First-principles data

Crystal & Symmetry & Theory & Volume-normalised absorption cross-section of a small spherical particle in water over 400–700 nm [μm²/μm³] & Volume-normalised absorption cross-section of a small spherical particle in water over 700–1350 nm [μm²/μm³] \\
\hline
delta-platinum dibismuthide & - & r2SCAN+rVV10 & 11 & 4.2 \\
HfZrAu₂Ga₂ & P-6m2, No. 187 & DFT (r2SCAN) & 11 & 3.5 \\
TiFePtAl & F-43m, No. 216 & DFT (r2SCAN) & 10 & 4.9 \\
mercury(II) sulfide & P4₂/mnm, No. 136 & r2SCAN+rVV10 & 7.0 & 2.9 \\